Calculated properties

orthorhombic GeH₃Cl (Cmc2₁, #36); r2SCAN+rVV10 shifted to the HSE06 gap; photon energy at which the direct absorption coefficient reaches 1 μm⁻¹ 6.15 eV; computed onset energy in excess of the band gap Eg 0.18 eV; photon energy at which the direct absorption coefficient reaches 10 μm⁻¹ 6.56 eV; direct absorption coefficient at 589 nm 0.00 per μm; theoretical maximum power conversion efficiency of a 0.5 μm thick solar cell from direct absorption 0.0 %
monoclinic Nd₂Si₂O₇ (P2₁/c, #14); r2SCAN shifted to the HSE06 gap (remark: 4f levels left out); photon energy at which the direct absorption coefficient reaches 1 μm⁻¹ 6.70 eV; computed onset energy in excess of the band gap Eg 0.34 eV; photon energy at which the direct absorption coefficient reaches 10 μm⁻¹ 7.57 eV; direct absorption coefficient at 589 nm 0.00 per μm; theoretical maximum power conversion efficiency of a 0.5 μm thick solar cell from direct absorption 0.0 %
triclinic C₁₉H₁₀BrCl₃O (P1̄, #2); r2SCAN+rVV10 shifted to the HSE06 gap; photon energy at which the direct absorption coefficient reaches 1 μm⁻¹ 3.14 eV; computed onset energy in excess of the band gap Eg 0.15 eV; photon energy at which the direct absorption coefficient reaches 10 μm⁻¹ 3.91 eV; direct absorption coefficient at 589 nm 0.00 per μm; theoretical maximum power conversion efficiency of a 0.5 μm thick solar cell from direct absorption 2.9 %
LiCu2BP2O8(OH)2 (C2/c); r2SCAN shifted to the HSE06 gap; photon energy at which the direct absorption coefficient reaches 1 μm⁻¹ 4.28 eV; computed onset energy in excess of the band gap Eg 0.09 eV; photon energy at which the direct absorption coefficient reaches 10 μm⁻¹ 4.43 eV; direct absorption coefficient at 589 nm 0.00 per μm; theoretical maximum power conversion efficiency of a 0.5 μm thick solar cell from direct absorption 0.0 %
tetragonal In₂HfBr₅Cl (I4mm, #107); r2SCAN+rVV10 shifted to the HSE06 gap; photon energy at which the direct absorption coefficient reaches 1 μm⁻¹ 3.90 eV; computed onset energy in excess of the band gap Eg 0.34 eV; photon energy at which the direct absorption coefficient reaches 10 μm⁻¹ 4.21 eV; direct absorption coefficient at 589 nm 0.00 per μm; theoretical maximum power conversion efficiency of a 0.5 μm thick solar cell from direct absorption 0.1 %
YNbO2(SeO3)2 (Cmce); r2SCAN shifted to the HSE06 gap; photon energy at which the direct absorption coefficient reaches 1 μm⁻¹ 4.62 eV; computed onset energy in excess of the band gap Eg 0.79 eV; photon energy at which the direct absorption coefficient reaches 10 μm⁻¹ 4.96 eV; direct absorption coefficient at 589 nm 0.00 per μm; theoretical maximum power conversion efficiency of a 0.5 μm thick solar cell from direct absorption 0.0 %
CrRhCl6 (C2); r2SCAN+U+rVV10 shifted to the HSE06 gap; photon energy at which the direct absorption coefficient reaches 1 μm⁻¹ 3.46 eV; computed onset energy in excess of the band gap Eg 0.13 eV; photon energy at which the direct absorption coefficient reaches 10 μm⁻¹ 3.62 eV; direct absorption coefficient at 589 nm 0.00 per μm; theoretical maximum power conversion efficiency of a 0.5 μm thick solar cell from direct absorption 1.4 %
trigonal InSBr (P3m1, #156); r2SCAN+rVV10 shifted to the HSE06 gap; photon energy at which the direct absorption coefficient reaches 1 μm⁻¹ 3.39 eV; computed onset energy in excess of the band gap Eg 0.12 eV; photon energy at which the direct absorption coefficient reaches 10 μm⁻¹ 3.88 eV; direct absorption coefficient at 589 nm 0.00 per μm; theoretical maximum power conversion efficiency of a 0.5 μm thick solar cell from direct absorption 1.8 %